Simulation summary

We ran r2SCAN on intermetallic NiZnGa2 (space group Cmcm, #63) and found that its ε_2^inter(3 eV) is 27 and its ε_2^inter(5 eV) is 8.0.
When Ba6Bi2PTe (space group P2_1/c, #14) is calculated with r2SCAN+rVV10, the 5d-projected local density of states at the Fermi level per eV per barium atom is 0.34, the 6s-projected local density of states at the Fermi level per eV per bismuth atom is 0.011, the 6p-projected local density of states at the Fermi level per eV per bismuth atom is 0.067, the 3p-projected local density of states at the Fermi level per eV per phosphorus atom is 0.043, the 5s-projected local density of states at the Fermi level per eV per tellurium atom is 0.008 and the 5p-projected local density of states at the Fermi level per eV per tellurium atom is 0.039.